Computed values

tetragonal Hf2TiTaGa2 [P-4m2] by r²SCAN -> bulk modulus 137 GPa
rhombohedral Ti4Mn2Al [R-3m] by r²SCAN -> bulk modulus 91 GPa
tetragonal CuCd3O4 [P-4m2] by r2SCAN+U -> bulk modulus 106 GPa
rhombohedral La3Th3PaO13 [R-3] by r²SCAN -> bulk modulus 160 GPa